First-principles data

Crystal & Symmetry & Case & Method & Remark & Result \\
\hline
tetragonal KAg₂SbS₄ & I-42m, no. 121 & - & r2SCAN and r2SCAN+rVV10 & has imaginary modes & static relative permittivity 10 \\
tetragonal Ag₂CuPS₄ & I-4, no. 82 & - & DFT-r2SCAN & - & frequency of the highest phonon mode 510 cm-1; highest zone-center longitudinal optical phonon frequency 507 cm-1; average phonon frequency 207 cm-1; Debye temp. (from avg. phonon frequency) 397 K; widest gap in the phonon density of states 87 cm-1; zero-point vibrational energy (ZPVE) 38.4 meV/atom \\
orthorhombic Mg₂GaO₂(BO₃) & Pbam, no. 55 & - & DFT-r2SCAN & - & orientationally averaged static dielectric constant ε(0) 8.8; mean polar optical phonon energy 84 meV; mean phonon energy 60 meV \\
β-CaB₄O₇ & - & holes & HSE06 with spin–orbit coupling & - & thermopower at 600 K for a doping level of 1e+18 cm⁻³ 790 μV/K; thermopower at 600 K for a doping level of 1e+19 cm⁻³ 592 μV/K; thermopower at 600 K for a doping level of 1e+20 cm⁻³ 394 μV/K; thermopower at 600 K for a doping level of 1e+21 cm⁻³ 198 μV/K \\